Simulation summary

| crystal | symmetry | case | functional | mean distance from Ni to its 4 nearest neighbours [Å] |
|---|---|---|---|---|
| YNiPtB2C | Cmmm | 2 + 2 superlattice | r2SCAN | 2.117 |